O-vacancy–2H complex near the interface of a HfO2 overlayer on GaN(0001), 0.8 Å into the amorphous HfO2 from interface 1, the Ga face, (0001), of GaN against HfO2; HSE06 (remark: one site in one model; includes a wider rearrangement of the stack; a lower structure may be missing; the passivant doesn't stay bonded at the defect; not checked against measurements); binding energy (positive if bound) relative to 2 separate atoms of interstitial H 4.6 Å into the amorphous HfO2 (Fermi level at the VBM of GaN) -1.66 eV